First-principles data

crystal & case & theory & remark & result \\
\hline
amorphous Al$_{2}$O$_{3}$ surface bearing 7.2 OH groups per nm² & reaction O-[C4H12NSi]* + Ru(EtCp)2 → O-Ru(EtCp)* + [C4H12NSi]EtCp (Ru(EtCp)2 = bis(ethylcyclopentadienyl)ruthenium) at a full inhibitor layer of bis(dimethylamino)dimethylsilane (bound by SiMe2(NMe2)2 + H* → SiC4H12N* + C2H7N; 1.8 per nm²), surface cell area 1.11 nm², p = 10 Pa & transition-state theory on optB88-vdW//r²SCAN+rVV10 & not checked against measurements; from a constrained structure, not a true saddle; one patch of a glass that a learned potential made; the final products' energy is unknown; the slab has a lower form; with estimated vibrations & common logarithm of the net per-site reaction rate in s⁻¹ at 150 °C, competition from other reactions ignored -62.7; common logarithm of the net per-site reaction rate in s⁻¹ at 250 °C, competition from other reactions ignored -51.2; common logarithm of the net per-site reaction rate in s⁻¹ at 350 °C, competition from other reactions ignored -43.4 \\
amorphous SiO2 with 4.1 OH per nm² & reaction [C4H10O3P]* + Ru(PhEt)(Et-chd) → [C4H10O3P]Ru(PhEt)* + Et-chd (Ru(PhEt)(Et-chd) = (1-ethyl-1,4-cyclohexadiene)(ethylbenzene)ruthenium) at a full inhibitor layer of butylphosphonic acid (bound by BuPO3H2 + OH* → PC4H10O3* + H2O; 3.4 per nm²), 1.45 nm² cell, gas at 10 Pa & transition-state theory on r²SCAN+rVV10 & not checked against measurements; no saddle was found; one patch of a glass that a learned potential made; the products lie above the transition state; the slab has a lower form; with estimated vibrations & common logarithm of the net per-site reaction rate in s⁻¹ at 150 °C, competition from other reactions ignored -30.0; common logarithm of the net per-site reaction rate in s⁻¹ at 250 °C, competition from other reactions ignored -23.4; common logarithm of the net per-site reaction rate in s⁻¹ at 350 °C, competition from other reactions ignored -19.0 \\
bare Ru(0001) & reaction Hf(NMe2)4 → C8H23HfN4* + H* (by C-H scission; Hf(NMe2)4 = tetrakis(dimethylamido)hafnium) at a full inhibitor layer of methanethiol (bound by MeSH → CH3S* + ½ H2; 6.3 per nm²), less one molecule per cell,, 1.57 nm² cell, gas at 10 Pa & transition-state theory on optB88-vdW//r²SCAN+rVV10 & not checked against measurements; assumes that the H is carried off; the inhibitors move aside, over an unknown barrier; with estimated vibrations & common logarithm of the net per-site reaction rate in s⁻¹ at 150 °C, competition from other reactions ignored -6.3; common logarithm of the net per-site reaction rate in s⁻¹ at 250 °C, competition from other reactions ignored -6.4; common logarithm of the net per-site reaction rate in s⁻¹ at 350 °C, competition from other reactions ignored -6.4 \\
amorphous Si3N4 with 4.3 NH2 and 4.3 NH per nm² & reaction [C2H3O2]* + HfCl4 → Cl* + [C2H3O2]HfCl3 at a full inhibitor layer of acetic acid (bound by AcOH + NH2* → C2H3O2* + NH3; 4.3 per nm²), 1.16 nm² cell, gas at 10 Pa & transition-state theory on HSE06-D3(BJ)//r²SCAN+rVV10 & not checked against measurements; its edge-sharing tetrahedra may be unusually reactive; one patch of a glass that a learned potential made; the slab has a lower form; with estimated vibrations & common logarithm of the net per-site reaction rate in s⁻¹ at 150 °C, competition from other reactions ignored -22.0; common logarithm of the net per-site reaction rate in s⁻¹ at 250 °C, competition from other reactions ignored -15.3; common logarithm of the net per-site reaction rate in s⁻¹ at 350 °C, competition from other reactions ignored -10.8 \\
bare TiN(100) & reaction [C2H3O2]* + WCl5 → Cl* + [C2H3O2]WCl4* at a full inhibitor layer of acetic acid (bound by AcOH → C2H3O2* + ½ H2; 5.6 per nm²), 1.78 nm² cell, gas at 10 Pa & transition-state theory on rev-vdW-DF2//r²SCAN+rVV10 & not checked against measurements; an unconfirmed saddle; each molecule is taken to wait as the bound ion; in the adsorbed product the ligand only bridges to the surface; the adsorbed precursor is ionized, so this holds only at about one per cell; the product can fall back, so it assumes a further step that takes 1 s; with estimated vibrations & common logarithm of the net per-site reaction rate in s⁻¹ at 250 °C, competition from other reactions ignored -12.2; common logarithm of the net per-site reaction rate in s⁻¹ at 400 °C, competition from other reactions ignored -12.8; common logarithm of the net per-site reaction rate in s⁻¹ at 550 °C, competition from other reactions ignored -13.2 \\
clean W(110) & reaction HfCp2Me2 → C12H15Hf* + H* (by C-H scission; HfCp2Me2 = bis(cyclopentadienyl)dimethylhafnium), surface cell area 1.13 nm², p = 10 Pa & transition-state theory on optB88-vdW//r²SCAN+rVV10 & r2SCAN+rVV10 missed its lab check on sticking probabilities; a higher saddle may lie on the way; a lower path may exist; other bonds change too; the adsorbed molecule has a nearly broken bond; with estimated vibrations & common logarithm of the net per-site reaction rate in s⁻¹ at 150 °C, competition from other reactions ignored -12.9; common logarithm of the net per-site reaction rate in s⁻¹ at 250 °C, competition from other reactions ignored -7.9; common logarithm of the net per-site reaction rate in s⁻¹ at 350 °C, competition from other reactions ignored -4.5; common logarithm of the net per-site reaction rate in s⁻¹ at 450 °C, competition from other reactions ignored -2.0 \\
amorphous HfO$_{2}$ surface bearing 6.7 OH groups per nm² & reaction [C6H6N]* + MoO2Cl2 → Cl* + [C6H6N]MoO2Cl at a full inhibitor layer of aniline (bound by aniline + OH* → C6H6N* + H2O; 4.2 per nm²), surface cell area 1.19 nm², p = 10 Pa & transition-state theory on optB88-vdW//r²SCAN+rVV10 & not checked against measurements; an unconfirmed saddle; in the adsorbed product the ligand only bridges to the surface; one patch of a glass that a learned potential made; with estimated vibrations & common logarithm of the net per-site reaction rate in s⁻¹ at 250 °C, competition from other reactions ignored -4.5; common logarithm of the net per-site reaction rate in s⁻¹ at 400 °C, competition from other reactions ignored -3.9; common logarithm of the net per-site reaction rate in s⁻¹ at 550 °C, competition from other reactions ignored -3.5 \\
bare Mo(110) & reaction Mo(CO)6 → Mo(CO)6* (between the inhibitors) at a full inhibitor layer of C6H6 (bound by C6H6 → C6H5* + ½ H2; 2.6 per nm²), 1.54 nm² cell, gas at 10 Pa & transition-state theory on r²SCAN+rVV10 & not checked against measurements; from a constrained structure, not a true saddle; the inhibitors move aside, over an unknown barrier; the top may be a constrained point on the way into the layer; with estimated vibrations & common logarithm of the net per-site reaction rate in s⁻¹ at 150 °C, competition from other reactions ignored -4.9; common logarithm of the net per-site reaction rate in s⁻¹ at 250 °C, competition from other reactions ignored -4.3; common logarithm of the net per-site reaction rate in s⁻¹ at 350 °C, competition from other reactions ignored -3.9 \\